DFT results

1. transition state for conversion of Ir(CH2CHCH2)(CO)3 and HI into IrI(CO)3 and CH3CHCH2 by homogeneous vapor-phase protonolysis, on the S = 0 spin surface: ωB97X-D3(BJ) H-C distance (forming bond) 1.72 Å, H-C Mayer bond order (forming bond) 0.21
2. saddle point for the gas-phase Rh(CH<sub>2</sub>CHCH<sub>2</sub>)(CO)<sub>2</sub> + SiH<sub>4</sub> → Rh(SiH<sub>3</sub>)(CO)<sub>2</sub> + CH<sub>3</sub>CHCH<sub>2</sub> silylation reaction, singlet path, step 1 of 2: ωB97X-D3(BJ) H-C distance (bond that the reaction forms) 2.86 Å, H-C Mayer bond order (bond that the reaction forms) 0.00
3. gas-phase reaction C6H5NH2 + Si(CH3)(OSiH3)3 → CH4 + Si(OSiH3)3(NHC6H5), second reactant: a molecular model of a methyl; surface modeled: a low-k organosilicate: ωB97X-D3(BJ) H-C distance (new bond in the first product) 1.10 Å, H-C Mayer bond order (new bond in the first product) 1.00, Si-N distance (new bond in the second product) 1.71 Å, Si-N Mayer bond order (new bond in the second product) 1.18, Hirshfeld charge on the Si at the reaction site in the second product 0.59 e
4. product complex of the gas-phase silylation RuCp2 + SiH4 → Ru(SiH3)Cp + CpH, singlet: ωB97X-D3(BJ) H-C distance (bond that the reaction forms) 1.10 Å, H-C Mayer bond order (bond that the reaction forms) 0.94
5. the transition state of the gas-phase protolysis Ni(CH2CHCH2)Cp + CH3OH → Ni(CH3O)Cp + CH3CHCH2, singlet path: ωB97X-D3(BJ) (remark: spin-contaminated) H-C distance (forming bond) 1.36 Å, H-C Mayer bond order (forming bond) 0.56
6. transition state of the gas-phase protolysis MoH2Cp2 + HCOOH → MoH2(HCOO)Cp + CpH, triplet path: ωB97X-D3(BJ) H-C distance (forming bond) 1.41 Å, H-C Mayer bond order (forming bond) 0.44
7. transition state of the gas-phase reaction Hf(CH3O)3Cp + HOSiH2OSiH2OH → Hf(OSiH2OSiH2OH)(CH3O)3 + CpH, singlet path; second reactant: a molecular model of a pair of neighbouring silanols; surface modeled: silica: ωB97X-D3(BJ) (remark: another of the model's groups binds in the highest saddle, which may lie too low) H-C distance (forming bond) 1.38 Å, H-C Mayer bond order (forming bond) 0.49
8. transition state of the gas-phase protolysis IrCp(CO)2 + HCOOH → Ir(HCOO)(CO)2 + CpH, singlet path: ωB97X-D3(BJ) H-C distance (forming bond) 1.43 Å, H-C Mayer bond order (forming bond) 0.45
9. product complex of the gas-phase protolysis Pt(MeCp)(CH3)3 + CH3OH → Pt(CH3O)(CH3)3 + MeCpH, singlet; MeCpH: 1-methylcyclopentadiene: ωB97X-D3(BJ) H-C distance (bond that the reaction forms) 1.10 Å, H-C Mayer bond order (bond that the reaction forms) 0.92
10. the transition state of the gas-phase silylation Pt(CH3)2(cod) + SiH4 → Pt(SiH3)(CH3)(cod) + CH4, singlet path, step 1 of 2; cod: 1,5-cyclooctadiene: ωB97X-D3(BJ) H-C distance (bond that the reaction forms) 2.56 Å, H-C Mayer bond order (bond that the reaction forms) 0.00
11. the product complex of the gas-phase protolysis Ru(EtCp)2 + HI → Ru(EtCp)I + EtCpH, singlet; EtCpH: 1-ethylcyclopentadiene: ωB97X-D3(BJ) H-C distance (bond that the reaction forms) 1.09 Å, H-C Mayer bond order (bond that the reaction forms) 0.94
12. the reactant complex of the gas-phase protolysis AlH(CH3)2 + HCOOH → AlH(HCOO)(CH3) + CH4, singlet: ωB97X-D3(BJ) H-C distance (bond that the reaction forms) 1.95 Å, H-C Mayer bond order (bond that the reaction forms) 0.13
13. the gas-phase reaction CoCp2 + Si(OH)(NH2)3 → Co(OSi(NH2)3)Cp + CpH, second reactant: a molecular model of a silanol on nitride; surface modeled: silicon nitride: ωB97X-D3(BJ) H-C distance (new bond in the second product) 1.11 Å, H-C Mayer bond order (new bond in the second product) 0.92
14. the transition state of the gas-phase protolysis CoCp2 + HCOOH → Co(HCOO)Cp + CpH, doublet path: ωB97X-D3(BJ) H-C distance (forming bond) 1.42 Å, H-C Mayer bond order (forming bond) 0.46
15. an intermediate of the gas-phase silylation Rh(cod)Cp + SiH4 → Rh(SiH3)(cod) + CpH, singlet, whose only reacting bonds are the old Rh-C and the new Rh-Si; cod: 1,5-cyclooctadiene: ωB97X-D3(BJ) H-C distance (bond that the reaction forms) 2.55 Å, H-C Mayer bond order (bond that the reaction forms) 0.00
16. transition state of the gas-phase silylation Rh(EtCp)(CO)2 + SiH4 → Rh(SiH3)(CO)2 + EtCpH, singlet path; EtCpH: 1-ethylcyclopentadiene: ωB97X-D3(BJ) H-C distance (forming bond) 1.61 Å, H-C Mayer bond order (forming bond) 0.35